Computed values

With RPBE//r2SCAN+rVV10, we obtain for the reaction Hf* + 4 F* + N2H4(g) → Hf vacancy + HfF4(N2H4)(g) at a top Hf atom (originally bonded to 6 F) on HfF4(100) slab (1.52 nm² supercell) (remark: not checked against measurements) an energy change of the overall reaction per etched atom of 0.13 eV.
Calculations on gaseous Nb(NtBu)Br3 (name: tribromo(tert-butylimido)niobium) with G0W0@ωB97X-D3(BJ)//ωB97X-D3(BJ) (remark: not checked against measurements) yield a BE of occupied level 7 (levels counted from the highest, degeneracies grouped) of 12.5 eV, a BE of occupied level 8 (levels counted from the highest, degeneracies grouped) of 12.8 eV, a BE of occupied level 9 (levels counted from the highest, degeneracies grouped) of 13.2 eV, a BE of occupied level 10 (levels counted from the highest, degeneracies grouped) of 13.6 eV, a BE of occupied level 11 (levels counted from the highest, degeneracies grouped) of 14.4 eV and a BE of occupied level 12 (levels counted from the highest, degeneracies grouped) of 15.7 eV.